α-cristobalite SiO₂(101) surface with 4.9 single silanol groups/nm², reaction Si-O-H* + SiH(NMe2)3 → Si-O-SiH(NMe2)2* + HNMe2 (next cycle's ligand exchange; following O-H* + SiCl4 → O-SiCl3* + HCl and then O-SiCl3* + H2O → O-SiCl2(OH)* + HCl and then O-SiCl2(OH)* + H2O → O-SiCl(OH)2* + HCl and then O-SiCl(OH)2* + H2O → O-Si(OH)3* + HCl; the grafted Si is bonded to one O of the surface), 1.63 nm² cell / transition-state theory on HSE06-D3(BJ)//r2SCAN+rVV10 with a ωB97M-V cluster correction (remark: r2SCAN+rVV10 missed its lab check on barriers) / log10 surface reaction rate constant (s⁻¹, from the adsorbed state, 100 °C): 2.8 / log10 surface reaction rate constant (s⁻¹, from the adsorbed state, 200 °C): 5.0 / log10 surface reaction rate constant (s⁻¹, from the adsorbed state, 300 °C): 6.4 / log10 surface reaction rate constant (s⁻¹, from the adsorbed state, 400 °C): 7.3